Within PET-MAD-S 1.6+D3(BJ) (machine-learned potential), trigonal Cs3RbK2Sb2 in P3m1, #156 is found to have an E_form of -0.57 eV atom⁻¹.
orthorhombic ordered CdSe0.25Te0.75 in Amm2, #38 was studied in PBEsol+D3(BJ) (remark: doubtful: it includes the strain energy of another functional's geometry), where its E_form equals -0.29 eV atom⁻¹.
Within r2SCAN, monoclinic ordered Ge0.75Si0.25 in P2_1/m, #11 is found to have an E_form of 0.03 eV atom⁻¹.
Within PBEsol, rhombohedral RbNbCl6 in R-3, #148 is found to have an E_form of -1.53 eV atom⁻¹.
alpha-PbO2-type SnO2 was studied in r2SCAN, where its E_form equals -1.85 eV atom⁻¹. In experiments on SnO2 (rutile, P42/mnm), the formation enthalpy is -138.8 kcal/mol.
Sc5ZrAu4 in P4/mmm was studied in r²SCAN+D3(BJ), where its E_form equals -0.71 eV atom⁻¹.
orthorhombic Ba8Cu5AuZn2 in Fmm2, #42 was studied in PBEsol, where its E_form equals -0.10 eV atom⁻¹.
Within HSE06, tetragonal ordered In0.2Al0.8Sb in I-4, #82 (remark: doubtful: it includes the strain energy of another functional's geometry) is found to have an E_form of -0.27 eV atom⁻¹.
monoclinic PtTa2S6 in C2/m, #12 was studied in SCAN+rVV10 (remark: doubtful: it includes the strain energy of another functional's geometry), where its E_form equals -1.01 eV atom⁻¹.
SrZn2P2 in I4/mmm was studied in PBEsol, where its E_form equals -0.63 eV atom⁻¹.
Within PBEsol, orthorhombic MoIr in Pmma, #51 is found to have an E_form of -0.32 eV atom⁻¹.
orthorhombic Hf2Ag7Au in Amm2, #38 was studied in SOGGA, where its E_form equals -0.02 eV atom⁻¹.